DFT results

L12-ordered CoPt₃, zirconium dopant on a cobalt site, substitution level 1/8
functional: PBEsol
remark: doubtful
total spin magnetic moment of the cell: 19.46 Bohr magnetons

(110) BaRu₂O₈ surface in C2/m, 4.7 Å thick layer
functional: LDA
electron work function: 5.61 eV

In₃B₃P₅As in P3m1, silicon dopant on a boron site (next to 3 As and 1 P), substitution level 1/9
functional: AM05
N(E) within ~0.4 eV of E_F: 0.121 states/eV per atom

Ti₂CrCo in P4/mmm
functional: MACE-MPA-0 (machine-learned potential)
remark: without LO-TO splitting
maximum zone-center phonon frequency (no LO-TO splitting): 306 cm⁻¹

TiNbSb in I4mm, (100) surface, 5.3 Å film
functional: PBEsol
N(E) within ~0.2 eV of E_F: 1.363 states/eV per atom

Sr₃Cu₂AgZn₃ in P6̄2c
functional: WC
remark: doubtful: it includes the strain energy of another functional's geometry
mixing energy relative to SrAgZn and SrCuZn in the P6̄2m structure: 4.594 meV/atom

(100) Cs₂CuBrCl₆ surface in I4/mmm, 11.2 Å thick layer
functional: PBEsol
specific surface energy: 0.12 J/m^2

TiNb4 in C2/m, (110) surface, 13.0 Å film
functional: PBEsol
electron work function: 4.12 eV